DFT results

r²SCAN run on AlPt5Sc6 [P2/m, No. 10] finished: states at the Fermi level = 0.59 per eV per atom
r²SCAN run on Ca3Pd8Sb [R3m] finished: colour CIELAB (L*) = 78, colour CIELAB (a*) = 3, colour CIELAB (b*) = 3, colour CIELAB (C*) = 4
r²SCAN run on ScPd5Pt6 [Immm] finished: interband ε2 (0.5 eV) = 135, interband ε2 (0.75 eV) = 82, interband ε2 (1 eV) = 58, interband ε2 (1.25 eV) = 47, interband ε2 (1.5 eV) = 35, interband ε2 (2 eV) = 20
r²SCAN run on FeV12Ge3 [Pmmm, No. 47] finished: formation energy = -0.30 eV/atom